Calculated properties

According to vdW-DF2, orthorhombic Sn₂Ge₃Se₅ [Immm] (-1.5% (001) biaxial strain) has a volume per atom of 27.4 Å^3/atom.

At the r²SCAN+rVV10 level, tetragonal Y₂Ni₅Si₂ [P4/mmm] shows a density of states within about 0.2 eV of the Fermi energy of 0.499 states/eV per atom.

At the PET-OMat-S (machine-learned potential) level, Hf2ZrMoN2 [Amm2] (remark: without LO-TO splitting) shows an ω_max(Γ) of 593 cm⁻¹.

According to PBEsol, monoclinic Zr₂V₆SiGe₃ [C2] has a density of states within about 0.4 eV of the Fermi energy of 0.914 states/eV per atom, a spin polarization around the Fermi energy of 5.24 % and a maximum local spin moment of 0.333 Bohr magnetons.

According to AM05, monoclinic InGa₃N₃Sb [Cm] (-2.4% (001) biaxial strain) has a volume per atom of 18.6 Å^3/atom.

At the r2SCAN level, triclinic GaB₄As₃PSb [P1] (+2% (100) biaxial strain) shows a directionally averaged hole effective mass (harmonic mean) of 0.222 m₀, an E_strained − E_unstrained of 10.71 meV per atom and a mean biaxial stress (tension positive) of 5.364 GPa.

According to PBEsol, tetragonal Fe₅Pt₄Ni [P4/mmm] has an E_f of -0.15 eV per atom.

At the r2SCAN level, monoclinic Mo₂Cr₃C₂ [C2/m] (+1.2% strain applied along the [100] axis) shows a volume per atom of 10.5 Å^3/atom.

At the PBEsol level, tetragonal AlB₄N₅ [I4̄m2] ((100) plane strained biaxially by -1.5%, remaining dimensions unchanged) shows a calculated smallest direct gap of 3.380 eV.

At the B3LYP level, Tl2BaCd2Se4 [C2/m] shows a calculated smallest direct gap of 2.634 eV.

According to r2SCAN, tetragonal Mo₂CoPt₂CuAl₂ [P4̄m2] (remark: doubtful: a missing or small moment may come from starting with too little spin, or none) has a mass density of 11.06 g/cm³, a nearest-neighbor distance averaged over all atoms of 2.616 Å, a lattice constant a of 4.587 Å, a c of 5.412 Å and an average distance from the Mo site to its 8 nearest neighbors of 2.655 Å.

At the N12 level, cubic Zr₃TiO [Pm3̄m] shows a minimum optical phonon frequency ω_min at the Γ point (imaginary modes negative) of 190.7 cm⁻¹.